First-principles data

[DFT (r2SCAN)] MnFePt2Ni4 (Pmm2): density of states within about 0.4 eV of the Fermi energy = 0.497 states/eV per atom, degree of spin polarisation around E_F = -35.38 %, largest local magnetic moment (spin contribution) = 3.912 μ_B
[hybrid DFT (HSE06)] iron cobalt telluride (FeCoTe4) (P2/m): calculated E_gap = 0.00 eV
[TPSS] BaMg2S3 (Immm), (010) surface, 12.9 Å film: electron affinity χ = 2.86 eV
[WC] Mg-Pt-Ga compound MgPtGa3 (I4mm), (100) slab, 3.8 Å film (remark: doubtful): workfunction = 3.75 eV